## gas-phase reaction GaMe2(NEtMe) → GaMe2(NHMe) + C2H4
ωB97M(2)//PBE0-D3(BJ) results
remark: not checked against measurements
enthalpy change of the reaction at 298 K: 80.4 kJ mol⁻¹